DFT results

formula, space group, method, volume [Å³ per atom]
C14H12B2O4, P21/c, r²SCAN+rVV10, 10
ScRh₄Zn₃, #166, DFT (r2SCAN), 14
MgFe₂Rh₃, #123, DFT (r2SCAN), 14
Ti₄Mo₃Cu, #47, DFT (r2SCAN), 15